Computed values

Compound  Space group  Case  Method  Formation energy [eV per atom]  measured
Pd<sub>2</sub>MnF<sub>6</sub>  P4<sub>2</sub>/mnm, No. 136  -  r2SCAN+U  -1.9  -
CaHfTa2O8  P2  -  r2SCAN meta-GGA  -3.4  -
pyrite-type RhSe2  Pa-3  -  DFT (PBE)  -0.4  -
Ca<sub>2</sub>PF  P2<sub>1</sub>/c, No. 14  -  r2SCAN meta-GGA  -2.4  -
VRuO<sub>2</sub>F<sub>6</sub>  Pc, No. 7  -  r2SCAN+U  -2.2  -
SnIr<sub>2</sub>YLa  P4<sub>2</sub>/mnm, No. 136  spin polarisation off  r2SCAN meta-GGA  -0.7  -
Sn<sub>2</sub>NbTh<sub>3</sub>Ge<sub>3</sub>  P6<sub>3</sub>/mcm, No. 193  -  r2SCAN meta-GGA  -0.7  -
LaLi<sub>3</sub>Sb<sub>2</sub>  P-3m1, No. 164  -  r2SCAN meta-GGA  -1.0  -
Mo<sub>5</sub>Li<sub>4</sub>O<sub>10</sub>  C2, No. 5  -  r2SCAN+U  -2.0  -
FeCsH<sub>3</sub>  Pm-3m, No. 221  -  r2SCAN meta-GGA  0.2  -
WMn<sub>2</sub>O<sub>5</sub>  I4<sub>1</sub>/amd, No. 141  -  r2SCAN+U  -2.0  -
TbTmF6  Fm-3m  -  DFT (PBE)  -4.1  -
FeRbBr<sub>3</sub>  Ibam, No. 72  -  r2SCAN meta-GGA  -1.2  -
Li<sub>5</sub>Ge  P-3m1, No. 164  -  r2SCAN meta-GGA  -0.3  -
α-Na<sub>2</sub>S<sub>2</sub>  -  -  r2SCAN meta-GGA  -1.0  formation enthalpy -397 kJ/mol (298 K)
WLi<sub>2</sub>O<sub>4</sub>  I4/mmm, No. 139  -  HSE06 hybrid DFT  -2.2  WLi2O4 (hexagonal, R-3): formation enthalpy -1603.7 kJ/mol (298 K)
AgCs<sub>2</sub>PS<sub>4</sub>  I-4, No. 82  -  r2SCAN+rVV10  -0.9  -
ZnCuNi<sub>2</sub>  I-4m2, No. 119  -  r2SCAN meta-GGA  -0.1  -
BiBaTlF<sub>6</sub>  P-6, No. 174  -  HSEsol  -2.8  -
V3Al  Fm-3m  -  DFT (PBE)  -0.1  -
ErCuAs2  P4/nmm  -  r2SCAN meta-GGA  -0.9  -
corundum-type Co<sub>2</sub>O<sub>3</sub>  -  spin polarisation off  DFT (PBE)  -1.0  -
Zr8O  P-3m1  -  r2SCAN meta-GGA  -0.6  -
Ta<sub>2</sub>BaCsS<sub>6</sub>  P2<sub>1</sub>/m, No. 11  -  r2SCAN meta-GGA  -1.6  -